Calculations on ordered Sr<sub>0.5</sub>Ca<sub>0.5</sub>TiO<sub>3</sub> in Imm2, No. 44 with DFT-r2SCAN (remark: doubtful: the cell and its end members may not have kept one structure) yield a formation energy referenced to the Imma phases of CaTiO<sub>3</sub> and SrTiO<sub>3</sub> of 9.968 meV/atom.